First-principles data

Calculations on KBiO3 (Cmcm) with DFT (r2SCAN) yield an atomic volume of 15 Å3/atom.